Computed values

HSE06 hybrid DFT gives the hexagonal Pd6Sb2P (10-10) surface (space group P-62m) (18.0 Å thick layer) (remark: doubtful: it includes the strain energy of another functional's geometry) a surface energy of 0.7 J/m2.
HSE06 hybrid DFT predicts that the (101) surface of La2Ta2O5Se2 (space group I4/mmm) (12.0 Å film) (remark: doubtful: it includes the strain energy of another functional's geometry) has a surface energy of 0.8 J/m2.
HSE06 hybrid DFT predicts that the rhombohedral Pt2PdGe4 (11-20) surface (space group R-3m) (7.9 Å thick layer) (remark: doubtful: it includes the strain energy of another functional's geometry) has a surface energy of 1.0 J/m2.
r2SCAN meta-GGA predicts that the orthorhombic HfMoN2 (010) surface (space group Pnma) (4.5 Å thick layer) has a surface energy of 2.5 J/m2.